1. diamond-cubic Ge [Fd-3m], vacancy of Ge next to interstitial F, at the measured lattice, charge -1, spin 1, about Cs symmetry, nucleus: Ge with 4 Ge at 2.45 to 2.47 Å, 4.17 Å from the atom with the most spin, mean of 2 alike: DD-PBE0 on HSE06 geometries (remark: the ground state is unsure; probably depends on the cell's size; the isotropic part lacks core polarization) isotropic component of the germanium-73 hyperfine tensor -7.18 MHz, ⁷³Ge dipolar hyperfine constant T (A∥ = a<sub>iso</sub> + 2T) -0.88 MHz